| compound | case | functional | remark | thermochemical onset at 0 K [eV] |
|---|---|---|---|---|
| the gas-phase dissociative electron attachment e⁻ + SnCl3(StBu) → SnCl3 + StBu⁻ | - | r²SCAN-D4//ωB97X-D3(BJ) | not checked against measurements | 0.72 |
| gas-phase dissociative electron attachment e⁻ + GeCl2(OtBu) → GeCl2 + OtBu⁻ | - | ωB97M-V//ωB97X-D3(BJ) | not checked against measurements | -0.08 |
| the gas-phase dissociative ionization e⁻ + AsH2(CF3) → AsH2 + CF3⁺ + 2 e⁻ | - | r²SCAN-D4//ωB97X-D3(BJ) | not checked against measurements | 11.65 |
| reaction As(NCO)3(g) + e⁻ → As(NCO)2(g) + NCO⁻(g) | - | ωB97M-V//ωB97X-D3(BJ) | not checked against measurements | -0.24 |
| the gas-phase dissociative electron attachment e⁻ + TeF3 → TeF2 + F⁻ | - | r²SCAN-D4//ωB97X-D3(BJ) | not checked against measurements | 0.24 |
| gas-phase dissociative electron attachment e⁻ + TiMeF3 → TiF3 + CH3⁻ | - | ωB97M-V//ωB97X-D3(BJ) | not checked against measurements | 2.33 |
| gas-phase dissociative ionization e⁻ + n-C4F9 → C2F5⁺ + C2F4 + 2 e⁻ | parent molecule: nonafluorobutyl radical | ωB97M-V//ωB97X-D3(BJ) | not checked against measurements | 10.71 |
| the gas-phase ion-pair formation e⁻ + IrO2(OH) → IrO(OH)⁺ + O⁻ + e⁻ | - | PBE0-D3(BJ)//ωB97X-D3(BJ) | not checked against measurements | 12.76 |
| gas-phase dissociative electron attachment e⁻ + InH(OMe) → InH + OCH3⁻ | - | r²SCAN-D4//ωB97X-D3(BJ) | not checked against measurements | 0.48 |
| the gas-phase dissociative electron attachment e⁻ + MeCp → C5H4 (SMILES [C]1C=CC=C1) + CH3⁻ | parent molecule: methylcyclopentadienyl radical | B2GP-PLYP-D3(BJ)//ωB97X-D3(BJ) | not checked against measurements | 4.50 |
| gas-phase dissociative electron attachment e⁻ + SnMeF3 → SnF3⁻ + CH3 | - | B2GP-PLYP-D3(BJ)//ωB97X-D3(BJ) | not checked against measurements | -1.17 |
| gas-phase ion-pair formation e⁻ + GaCl2(StBu) → GaCl2⁻ + StBu⁺ (rearranged) + e⁻ | - | B2GP-PLYP-D3(BJ)//ωB97X-D3(BJ) | not checked against measurements | 6.71 |
| the gas-phase dissociative electron attachment e⁻ + GaClBr → GaCl + Br⁻ | - | r²SCAN-D4//ωB97X-D3(BJ) | not checked against measurements | -1.59 |
| dissociative attachment (e + BiF → Bi⁻ + F, gas phase) | - | B2GP-PLYP-D3(BJ)//ωB97X-D3(BJ) | not checked against measurements | 2.87 |
| gas-phase DEA reaction MoF3Cl3 + e⁻ → MoF2Cl3 + F⁻ | - | CCSD(T)//ωB97X-D3(BJ) | not checked against measurements; some of this molecule's thresholds have a large triples correction | -0.32 |
| the gas-phase dissociative electron attachment e⁻ + BH(NH2)2 → B(NH2)2 + H⁻ | - | CCSD(T)//ωB97X-D3(BJ) | not checked against measurements | 3.85 |
| gas-phase dissociative electron attachment e⁻ + GaMe2(SiCl3) → GaMe2⁻ + SiCl3 | - | ωB97M-V//ωB97X-D3(BJ) | not checked against measurements | 2.16 |
| electron-induced ion-pair dissociation of gaseous Ru(CO)4(PH3) into PH3⁺ and Ru(CO)4⁻ | - | ωB97M-V//ωB97X-D3(BJ) | not checked against measurements | 9.35 |
| gas-phase dissociative electron attachment e⁻ + SiH2(NHMe2) → SiH(NHMe2) + H⁻ | - | B2GP-PLYP-D3(BJ)//ωB97X-D3(BJ) | not checked against measurements | 2.74 |
| the gas-phase dissociative ionization e⁻ + MnOBr → MnBr + O⁺ + 2 e⁻ | - | r²SCAN-D4//ωB97X-D3(BJ) | not checked against measurements | 17.94 |
| gas-phase dissociative ionization e⁻ + PhEt → Ph⁺ + C2H5 + 2 e⁻ | parent molecule: ethylbenzene | PBE0-D3(BJ)//ωB97X-D3(BJ) | - | 12.45 |
| gas-phase DEA reaction PdOCl + e⁻ → PdCl + O⁻ | - | PBE0-D3(BJ)//ωB97X-D3(BJ) | not checked against measurements | 1.18 |
| reaction PS(g) + e⁻ → P⁺(g) + S⁻(g) + e⁻ | - | ωB97M-V//ωB97X-D3(BJ) | not checked against measurements | 12.73 |
| the gas-phase dissociative electron attachment e⁻ + GeEtCl2 → GeEtCl + Cl⁻ | - | CCSD(T)//ωB97X-D3(BJ) | not checked against measurements | -0.89 |
| the gas-phase dissociative electron attachment e⁻ + HfCl2(NMe2)2 → HfCl(NMe2)2 + Cl⁻ | - | PBE0-D3(BJ)//ωB97X-D3(BJ) | not checked against measurements | 1.89 |
| gas-phase dissociative ionization e⁻ + SiMe2F(NHSiMe3) → SiMe2F⁺ + NHSiMe3 + 2 e⁻ | - | ωB97M-V//ωB97X-D3(BJ) | not checked against measurements | 11.82 |
| Cl⁻ + Zn channel in DEA to gaseous ZnCl | - | r²SCAN-D4//ωB97X-D3(BJ) | not checked against measurements | -1.22 |
| gas-phase DI process e⁻ + Ta(NH2)2 → 2e⁻ + Ta(NH2)⁺ + NH2 | - | CCSD(T)//ωB97X-D3(BJ) | not checked against measurements; a ground state's spin is unsure | 11.37 |
| Br⁻ + Ta channel in DEA to gaseous TaBr | - | PBE0-D3(BJ)//ωB97X-D3(BJ) | not checked against measurements; a ground state's spin is unsure; an atom's spin-orbit lowering may be too small | 0.38 |
| gas-phase ion-pair formation e⁻ + SnMe2(tBu) → SnMe2⁻ + tBu⁺ + e⁻ | - | ωB97M-V//ωB97X-D3(BJ) | not checked against measurements | 7.18 |
| the gas-phase dissociative ionization e⁻ + AlMe(SMe) → Al(SMe)⁺ + CH3 + 2 e⁻ | - | CCSD(T)//ωB97X-D3(BJ) | not checked against measurements | 9.98 |
| Br-loss channel forming WBr2⁻ in DEA to gaseous WBr3 | - | CCSD(T)//ωB97X-D3(BJ) | not checked against measurements; a ground state's spin is unsure | 1.64 |